## C10H11BrN4 (P-1)
r²SCAN+rVV10 results
occupation n_4p per Br atom: 5.1
mean energy of the filled bromine 4p states measured from the valence band edge: -1.72 eV

## PuRhBi (Pnma)
r2SCAN meta-GGA results
⟨V_Bader⟩(Pu): 22.1 Å3
⟨V_Bader⟩(Rh): 22.1 Å3
⟨V_Bader⟩(Bi): 25.5 Å3